Simulation summary

LaVN2F2 (110) surface [No. 74], 8.0 Å thick | PBEsol | surface energy γ 0.6 J/m²
D022 tantalum trialuminide | RPBE | density of states within about 0.2 eV of the Fermi energy 0.156 states/eV per atom | average Fermi velocity 3.483 10⁵ m/s
NaCrSe2 [No. 166], Pt_Cr, x_Pt = 25% | PBE0 (remark: doubtful: the moment doesn't fit the electron count, so bands are partly filled on this k-mesh) | calculated width of the largest electronic gap close to EF 0.536 eV | calculated E_gap (HOMO-LUMO) 0.000 eV | total magnetization of the cell 8.75 μ_B | maximum site-projected spin moment 3.116 μ_B
TaWSSe3 [No. 156], neutral V_Ta, pure-element reservoirs, 24-atom supercell | r2SCAN (remark: doubtful: it includes the strain energy of another functional's geometry) | E_form 4.5 eV
cesium nickel trichloride [No. 194] | optB88-vdW (remark: doubtful: it includes the strain energy of another functional's geometry) | E_f -1.5 eV/atom
SnHfGe2 (11-20) surface [No. 160], 4.3 Å thick | PBE (remark: doubtful: the cells may differ in a second way, such as a distortion that only some of them made, so their differences needn't come from the stated change) | surface energy γ 0.5 J/m²
rutile-type silicon dioxide (110) surface, 6.0 Å thick | LDA | E_vac − E_VBM 8.4 eV; vs observed: SiO2 (amorphous): ionisation energy = 9.4 eV
Hf2CN [Pmmn], (010) surface, 9.2 Å film | PBE | work function Φ 2.8 eV
Fe2PtNi (110) surface [No. 47], 6.3 Å thick | PBEsol | density of states within about 0.2 eV of the Fermi energy 0.855 states/eV per atom | spin polarization P close to the Fermi level -68.18 % | maximum site-projected spin moment 2.884 μ_B
Pt10Cd2AsP [No. 139] | LDA (VWN) (remark: doubtful) | density of states within about 0.4 eV of the Fermi energy 0.424 states/eV per atom
GeSb2S2Te2 [No. 160], two-dimensional crystal, 2-layer slab | rev-vdW-DF2 | mean nearest-neighbour (NN) spacing 2.830 Å | separation of the outermost nuclei along the surface normal 23.36 Å | average spacing between neighboring layers 13.22 Å
Al6N3As2P [No. 157] | PBEsol | density of states within about 0.4 eV of the Fermi energy 0.093 states/eV per atom | energy relative to the composition-weighted average of Al2NP and Al2NAs in their P3m1 forms 1.524 meV atom⁻¹
Si2CGe [No. 31] | PBEsol | volume 15 Å³/atom
PtNiGeSi (110) surface [No. 25], 4.7 Å thick | PBE (remark: doubtful: it includes the strain energy of another functional's geometry) | surface energy γ 0.5 J/m²
GaAlNP [No. 26] | PET-OMAD-S (machine-learned potential) | θD from the mean sound velocity 554.8 K
1T-TiTe2 [P-3m1], sheet, 3 layers | optB86b-vdW | density of states within about 0.2 eV of the Fermi energy 0.486 states/eV per atom
HZO (010) surface [No. 7], 10.1 Å thick | LDA (remark: doubtful: it includes the strain energy of another functional's geometry) | surface energy γ 2.2 J/m²
indium(III) nitride (11-20) surface, 9.0 Å thick | PBEsol+D3 | E_vac − E_VBM 5.3 eV
Au2Bi [Fd-3m], Cd substituting for Au, 6.25% Cd | r2SCAN | cell length a 8.051 Å | average distance from the dopant site to its 6 nearest neighbors 2.827 Å | atomic volume change ΔΩ/Ω0 0.804 %
calcium fluoride [No. 139], neutral F_i, (001) biaxial strain ε = +1.5%, 24-atom cell, Ca-rich limit | PBEsol | E_form 7.0 eV
testibiopalladite (PdSbTe), Pt_Pd, 1 out of 8 | PBE | density of states within about 0.4 eV of the Fermi energy 0.449 states/eV per atom
Sn3GeO4 [No. 107], two-dimensional crystal, 2-layer slab | HSE06@PBE (remark: doubtful: the step to a band edge, which was taken from another method's bands, may not hold here) | calculated bandgap 2.0 eV
In5N4As (100) surface [No. 44], 7.3 Å thick | SevenNet-l3i5 (machine-learned potential) | surface energy γ 0.8 J/m²
PtCrSb2 (10-10) surface [No. 164], 7.1 Å thick | PBE | total magnetic moment per atom 0.8 Bohr magnetons per atom
Si6CSn2Ge3 [No. 8] | PBEsol | calculated bandgap 0.0 eV
InAlCO [No. 156], Sn_In, 1 out of 9 | PBEsol | cell length a 3.432 Å | c 5.372 Å | average distance from the dopant site to its 4 nearest neighbors 2.099 Å | atomic volume change ΔΩ/Ω0 0.206 %
InGa3As4 [No. 38] | PET-OMat-S (machine-learned potential) | E_f -0.3 eV/atom
Hf3NbN4 [No. 221], Se_N (next to 4 Hf and 2 Nb), x_Se = 12.5% | r2SCAN | density of states within about 0.4 eV of the Fermi energy 0.413 states/eV per atom
BiSbSe3 [No. 160], two-dimensional crystal, 2-layer slab | PBE+D3(BJ) (remark: doubtful) | electron affinity (EA) 4.9 eV
MoSSe [Cm], P substituting for S (site 4 of 4), 1 in 8 | MACE-MPA-0+D3(BJ) (machine-learned potential) | substitutional energy 1.7 eV
WMoS2Se2 [Cm], sheet, 1 layer | PBE+D3(BJ) (remark: doubtful) | E_vac − E_VBM 5.3 eV
HfNbC2 [No. 123], Zr_Hf, 1 out of 8 | PW91 | density of states within about 0.4 eV of the Fermi energy 0.280 states/eV per atom